When neutral carbon in an interstitial position (C(i)) in tantalum tungsten molybdenum nitride (TaWMoN3) (R3) (24-atom simulation cell) is calculated with r²SCAN, the largest shift of a host atom is 0.665 Å.
When a neutral O vacancy (site 6 of 6) in Hf3ZrO8 (Amm2) (24-atom cell) is calculated with PBE, the largest shift of a host atom is 0.087 Å.
When neutral oxygen in an interstitial position (O(i)) in hafnium nitride (Hf8N5) (P-4m2) (26-atom simulation cell) is calculated with r²SCAN, the largest shift of a host atom is 0.031 Å.
We ran r²SCAN on neutral hydrogen in an interstitial position (H(i)) in orthorhombic barium plumbate (30-atom simulation cell) and found that its largest shift of a host atom is 0.573 Å.